- 4H-SiC (space group P6$_{3}$mc), (V$_\text{Si}$–O$_\text{C}$) defect complex, at the h site of C and the k site of Si, spin moment 1 μB in charge state +1 and 2 μB in charge state 0: DFT-r2SCAN (remark: may be a broken-symmetry spin state; this method missed its lab check) trap level E$_{t}$ − E$_{v}$ (0/+1) 0.62 eV, trap depth E$_{c}$ − E$_{t}$ (0/+1) 1.98 eV
- t-ZrO$_{2}$, Ni$_\text{i}$ center: DD-RSH-CAM (remark: a lower state may be missing; less sure for a partly filled d or f shell; this method missed its lab check) trap level E$_{t}$ − E$_{v}$ (+2/+4) 1.78 eV, trap depth E$_{c}$ − E$_{t}$ (+2/+4) 4.89 eV, trap level E$_{t}$ − E$_{v}$ (+1/+2) 5.24 eV, trap depth E$_{c}$ − E$_{t}$ (+1/+2) 1.43 eV, trap level E$_{t}$ − E$_{v}$ (0/+1) 6.64 eV, trap depth E$_{c}$ − E$_{t}$ (0/+1) 0.03 eV
- tetragonal GeO$_{2}$, B$_\text{i}$ center: DD-RSH-CAM (remark: a lower state may be missing; the host's gap may be too wide; this method missed its lab check) trap level E$_{t}$ − E$_{v}$ (+1/+3) 4.37 eV, trap depth E$_{c}$ − E$_{t}$ (+1/+3) 0.86 eV
- S on Se's site in free-standing monolayer PdSe2 (pentagonal): r²SCAN+rVV10 (remark: the carrier is lower when delocalised; such values missed their lab check) trap level E$_{t}$ − E$_{v}$ (−1/0) 2.22 eV, trap depth E$_{c}$ − E$_{t}$ (−1/0) -0.61 eV, charge-state transition energy E(0/-1) on the absolute vacuum scale -3.39 eV
- zincblende Ge$_{0.5}$Si$_{0.5}$, Y$_\text{Si}$ center: G0W0 from r²SCAN + r²SCAN relaxation energies (remark: not converged with the cell's size; a charge may not be stable; less sure for a partly filled d or f shell; not checked against measurements) trap level E$_{t}$ − E$_{v}$ (0/+1) 0.39 eV, trap level E$_{t}$ − E$_{v}$ (−1/0) 0.46 eV
- 2H-AlN, Zr$_\text{Al}$ center: G0W0 from r²SCAN + r²SCAN relaxation energies (remark: less sure for a partly filled d or f shell; the host's gap may be too narrow; not converged with the cell's size; not checked against measurements) trap level E$_{t}$ − E$_{v}$ (0/+1) 5.02 eV
- O2 on S's site in free-standing monolayer 1T-ZrS2: DFT-HSE06 (remark: the same atoms are lower as another defect; one charge is never the lowest in HSE06 (negative U); such values missed their lab check) trap level E$_{t}$ − E$_{v}$ (+1/+2) 0.39 eV, trap depth E$_{c}$ − E$_{t}$ (+1/+2) 1.66 eV, charge-state transition energy E(+2/+1) on the absolute vacuum scale -6.71 eV
- W on S's site in free-standing monolayer WSSe (Janus 2H): r²SCAN+rVV10 (remark: such values missed their lab check) trap level E$_{t}$ − E$_{v}$ (+1/+2) -0.61 eV, trap depth E$_{c}$ − E$_{t}$ (+1/+2) 2.46 eV, charge-state transition energy E(+2/+1) on the absolute vacuum scale -6.27 eV, trap level E$_{t}$ − E$_{v}$ (0/+1) 0.62 eV, trap depth E$_{c}$ − E$_{t}$ (0/+1) 1.23 eV, charge-state transition energy E(+1/0) on the absolute vacuum scale -5.05 eV
- 2H-WS2 (space group P63/mmc), interstitial Cr: DFT-HSE06 (remark: a lower state may be missing; less sure for a partly filled d or f shell; a charge may not be stable; this method missed its lab check) trap level E$_{t}$ − E$_{v}$ (+1/+2) 0.12 eV, trap depth E$_{c}$ − E$_{t}$ (+1/+2) 1.47 eV
- BN (space group F-43m), Cl on N's site: G0W0 from r²SCAN + r²SCAN relaxation energies (remark: a charge may not be stable; the host's gap may be too narrow; not converged with the cell's size; not checked against measurements) trap level E$_{t}$ − E$_{v}$ (−1/0) 6.17 eV, trap level E$_{t}$ − E$_{v}$ (−2/−1) 6.06 eV
- ordered Ga$_{0.125}$Al$_{0.875}$N (space group Cm), Ta$_\text{Ga}$ center, ordered phase of the alloy: G0W0 from r²SCAN + r²SCAN relaxation energies (remark: spin-orbit coupling matters here, and is left out; less sure for a partly filled d or f shell; the host's gap may be too narrow; not converged with the cell's size; not checked against measurements) trap level E$_{t}$ − E$_{v}$ (+1/+2) 3.59 eV
- monoclinic As$_{2}$Se$_{3}$, Sb$_\text{Se}$ center, site 4e (2 × As, mean bond length 2.45 Å): DD-RSH-CAM (remark: a charge may not be stable; this method missed its lab check) trap level E$_{t}$ − E$_{v}$ (+1/+3) 0.14 eV, trap depth E$_{c}$ − E$_{t}$ (+1/+3) 2.05 eV